Calculated properties

[r2SCAN] SrZnCl4 in I4_1/a: enthalpy of formation = -2.12 eV atom⁻¹
[r2SCAN] thortveitite-type Mg2As2O7 in C2/m: enthalpy of formation = -2.05 eV atom⁻¹